Calculated properties

Experiment gives Li (Im-3m) a bulk modulus of 11.5 GPa (compressibility).
Q: What does GGA-PBEsol give for bcc Li?
A: The bulk modulus is 13 GPa.

Task: estimate the MACE-MPA-0 (machine-learned potential) result for CuFe2Ge2Mn (space group P3m1).
Answer: bulk modulus 115 GPa

Q: What does PBE+D3(BJ) give for ordered Zr0.5Ti0.5S2 (space group P-3m1)?
A: The bulk modulus is 41 GPa.

Q: What does GGA-PBE give for GaAlNP (space group Pmm2)?
A: The bulk modulus is 112 GPa.

Q: What does EAM (force field) give for Co3Fe (space group C2/m)?
A: The bulk modulus is 164 GPa.

Q: What does PET-OMAD-S (machine-learned potential) give for ordered In0.75Ga0.25Sb0.75As0.25 (space group Amm2)?
A: The bulk modulus is 44 GPa.

Task: estimate the SevenNet-0 (machine-learned potential) result for ordered InP0.5Sb0.5 (space group P-4m2).
Answer: bulk modulus 41 GPa

Task: estimate the SevenNet-l3i5 (machine-learned potential) result for As2Nb5P4Ta (space group Imm2).
Answer: bulk modulus 181 GPa

Q: What does MACE-MPA-0 (machine-learned potential) give for Fe3Ni3Pt2 (space group P4mm)?
A: The bulk modulus is 197 GPa.

Task: estimate the MACE-MPA-0 (machine-learned potential) result for N5Sc3Y2 (space group Immm).
Answer: bulk modulus 187 GPa

Task: estimate the PET-OMat-S (machine-learned potential) result for ordered NiGe0.25Si0.75 (space group R3).
Answer: bulk modulus 163 GPa

Q: What does PET-MAD-S 1.6 (machine-learned potential) give for CLi6Se (space group P-6m2)?
A: The bulk modulus is 35 GPa.